Computed values

mBEEF predicts that a (0001)-oriented Pd2Sn3 surface (space group P6_3/mmc) (film thickness 6.5 Å) has an average DOS within approximately ±0.2 eV of the Fermi level of 0.484 states/eV per atom. r²SCAN gives a neutral Sc vacancy (site 2 of 3) in Sc5Sb4Bi (space group Immm) (30-atom cell) a mean outward displacement of first-shell atoms from the defect site of -0.009 angstrom and a maximum host-atom displacement Δr_max of 0.055 angstrom. PET-OMat-S (machine-learned potential) predicts that BaSr3Ni2H8 (space group Amm2) has an arithmetic mean of the Voigt and Reuss shear moduli of 19.59 GPa, an E_VRH of 48.95 GPa, a maximum phonon frequency at Γ (simulation cell) of 1737 1/cm, an energy of mixing ΔE_mix (reference states: Sr2NiH4 and Ba2NiH4, both in space group I4/mmm) of 8.468 meV atom⁻¹, a Poisson's ratio from the Hill-averaged bulk and shear moduli of 0.249 and a polycrystalline longitudinal sound velocity of 3.799 km/s. GGA-PBEsol gives neutral H in an interstitial position in Y4Pd3Ge (space group Pmm2) (32-atom simulation cell, with respect to the elemental phases) a formation enthalpy of -0.66 eV. r²SCAN gives the (0001) surface of Nb2W5 (space group R-3m) (12.9 Å film) an average distance from each atom to its closest neighbor of 2.658 angstrom, a film thickness measured between the outermost atomic centers of 11.51 angstrom and a smallest interatomic separation of 2.513 angstrom. MACE-MPA-0 (machine-learned potential) predicts that Cs2SrSe2O8 (space group R-3m) has an elastic constant C11 of 25.36 GPa, an elastic constant C12 of 42.43 GPa, an elastic constant C13 of 12.55 GPa, an elastic constant C33 of 27.36 GPa, an elastic constant C44 of 8.13 GPa and a maximum phonon frequency at Γ (simulation cell) of 839.0 1/cm. r²SCAN gives the (010) surface of Cu2NiO3 (space group Pmmn) (9.3 Å film) (remark: not the ground state; doubtful) a maximum spin magnetic moment on a single atom of 1.400 Bohr magnetons. r2SCAN+D3(BJ)-ATM gives a neutral Se-on-Ag antisite in CaLaAgSe3 (space group Cmcm) (36-atom simulation cell, with respect to the elemental phases) (remark: doubtful: it includes the strain energy of another functional's geometry) a formation enthalpy of 1.62 eV.